Calculated properties

Na3La2HoSe6 (space group C2/m) by r²SCAN+rVV10 => atomic volume 26.9 Å³/atom